| crystal | space group | functional | elastic constant C33 [GPa] | elastic constant C44 [GPa] | Poisson's ratio (Hill average) | longitudinal speed of sound in a polycrystal [km/s] | transverse speed of sound in a polycrystal [km/s] | elastic Debye temperature [K] |
|---|---|---|---|---|---|---|---|---|
| TaTi₄W₅ | P4/mmm, #123 | DFT (r2SCAN) | 262.4 | 46.52 | 0.403 | 4.469 | 1.802 | 240.8 |
| ordered ScSb₀.₅As₀.₂₅P₀.₂₅ | P-3m1, #164 | DFT (PBEsol) | 137.7 | 74.13 | 0.275 | 5.316 | 2.960 | 352.1 |